interstitial O near the interface of Al2O3 on Al0.25Ga0.75N(0001), 5.9 Å into the Al0.25Ga0.75N from interface 1, the Ga face, (0001), of Al0.25Ga0.75N against Al2O3, bonded to 1 Al + 3 Ga at charge +2, bonded to 1 Al + 2 Ga at charge -2 / HISS (remark: one site in one model; a metastable level in HSE06; includes a wider rearrangement of the stack; the defect moves or rebonds away from this site; the same calculation in HSE06 missed its lab check) / (+2/+1) charge transition level above the VBM of Al0.25Ga0.75N 1.97 eV / (+1/0) charge transition level above the VBM of Al0.25Ga0.75N 2.01 eV
Si3N4 [P63/m], cleavage through a sheet of interstitial H in the (10-10) plane, β-Si3N4-type structure, 9.06 H per nm² or 2 per primitive cell of the plane, neutral cell, cut between atomic planes 1.24 Å apart, with Si outermost on both sides / r2SCAN+rVV10 on r2SCAN geometries (remark: not checked against measurements; the guest affects this cut only indirectly) / change in unrelaxed cleavage energy per H atom with respect to the pristine crystal 0.02 eV / critical stress σ_c for rigid cleavage, estimated at the r²SCAN peak-stress opening 57.5 GPa / peak traction change Δσ_max/σ_max,0 relative to the pure crystal (estimated at the r²SCAN peak opening) 0.1 %
Al at the coherent interface of Rh(111) with Ru(0001), one solute atom per 0.75 nm², matched at 1:1 surface cells, rotated by 0°, Ru strained by -0.6% and -0.6% / r2SCAN (remark: not checked against measurements; an idealized interface, with no sites tried inside the Ru; the host has moments that may be an artifact; the conductor would break within itself first) / energy change on moving the solute from a substitutional site in bulk rhodium to the ruthenium fracture surface (negative if bound) 1.34 eV
fluorine-terminated silicon (100) in the 2×1 reconstruction (one F at each end of every dimer), one impact of a neutral 5 eV F atom, impinging along the normal, aimed 0.1 Å from the highest Si, with the line 0.59 Å from an F atom 1.5 Å over the top and 0.10 Å from an Si atom in the top level, surface at 0 K / PBEsol on r2SCAN geometries (remark: not checked against measurements; one trajectory, not a mean) / net energy change after the F impact: relaxed slab with the F plus whatever left it at rest, minus pristine slab plus free F -4.03 eV
Al7BN8 [Cm, monoclinic], Mo in an interstitial position, chemically ordered alloy / r2SCAN with HSE06 band edges (remark: a lower state may be missing; less sure for a partly filled d or f shell; the host's gap may be too narrow) / (+2/+1) thermodynamic transition level above the valence band edge 1.72 eV / (+2/+1) thermodynamic transition level below the conduction band edge 3.37 eV / (+1/0) thermodynamic transition level above the valence band edge 2.41 eV / (+1/0) thermodynamic transition level below the conduction band edge 2.67 eV / (0/-1) thermodynamic transition level above the valence band edge 4.20 eV / (0/-1) thermodynamic transition level below the conduction band edge 0.89 eV
interstitial B at the coincidence interface of Al-terminated θ-CuAl2(001) with N-terminated WC-type TaN(0001), one solute atom per 1.08 nm², matched at 3:15 surface cells, rotated by 15°, TaN strained by 0.1% and -3.7% / PBEsol (remark: not checked against measurements; an idealized interface, with no sites tried inside the TaN) / segregation energy for the energetically preferred site, interstitial solute in bulk CuAl2 as reference (negative = stable segregation) -0.69 eV
gaseous Ir(C4H6), name: (butadiene)iridium / binary-encounter-Bethe (BEB) theory on G0W0 levels//ωB97X-D3(BJ) (remark: not checked against measurements) / k_iz (Maxwellian, T_e = 2 eV) 2e-15 m³/s / k_iz (Maxwellian, T_e = 3 eV) 9.7e-15 m³/s / k_iz (Maxwellian, T_e = 5 eV) 4.3e-14 m³/s / k_iz (Maxwellian, T_e = 10 eV) 1.7e-13 m³/s
cubic boron nitride, C dopant on a B site adjacent to an O dopant on a N site, charge +1, spin 1/2, about C3v symmetry, nucleus: B with 4 N at 1.54 to 1.58 Å, 2.33 Å from the atom with the most spin, mean of 3 alike / HSE06 (remark: in a test radical the isotropic part was over 25% off the all-electron value) / smallest-magnitude principal value of the ¹¹B hyperfine tensor 21.9 MHz / ¹¹B principal hyperfine component A_2 (intermediate in magnitude) 23.3 MHz / largest-magnitude principal value of the ¹¹B hyperfine tensor 30.0 MHz / core spin-polarisation contribution to the ¹¹B Fermi contact term -1.53 MHz
underdense amorphous InGaZnO4 of density 5.24 g/cm³, O atom (neighbours Ga at 1.82 Å (which has 4 O), Zn at 1.99 Å (5 O), In at 2.05 Å (6 O)), melt-quench model no. 5, without defects, 1 eV smearing, energy calibration from the experimental ZnO peak position / r2SCAN with half a core hole (remark: not checked against measurements; a learned potential made the glass) / X-ray absorption cross-section σ at O K-edge peak 1 of 4 1.04 Mb / σ_peak (O K-edge, 2nd of 4 peaks) 0.81 Mb / O K-edge NEXAFS cross section at the 3rd of 4 maxima 0.67 Mb / O K-edge XAS peak cross-section (peak 4 of 4) 0.60 Mb
bare (100)-oriented TiN surface, ordered monolayer of the alkyne C20H38 (R-C≡CH → RCC* + ½ H2, R = octadecyl), packing density 3.2 molecules/nm², 2 per supercell / rev-vdW-DF2 / no. of gauche bonds in tails 0 per cell / mean number of surface anchoring bonds 3 per molecule / mean molecule–substrate carbon–titanium bond distance 2.46 Å
titanium at the coincidence-lattice interface of iridium (111) with the nitrogen-terminated (0001) face of WC-type TaN, solute on the most open Ir site, one per 1.02 nm², 16:13 cell match, 13.9° rotation, TaN strain 2.7% and 2.7% / r2SCAN (remark: not checked against measurements; an idealized interface, with no sites tried inside the TaN) / solute segregation energy, referenced to a substitutional site in bulk Ir (negative values favour segregation) -0.68 eV
gas-phase reaction [Al(SiH3)3]2 → 2 Al(SiH3)3 / a collision-limit estimate on r2SCAN-D4//PBE0-D3(BJ) (remark: not checked against measurements) / log10 k_∞ (s⁻¹), upper bound, 200 °C 5.4 / log10 k_∞ (s⁻¹), upper bound, 300 °C 7.8 / log10 k_∞ (s⁻¹), upper bound, 400 °C 9.5